Calculated properties

FeBe3 (Pm-3m); DFT (r2SCAN); energy of the lowest non-ferromagnetic order relative to the ferromagnetic state 184 meV per magnetic atom
KHfReO6 (Ima2); hybrid DFT (HSE06); computed Eg 3.5 eV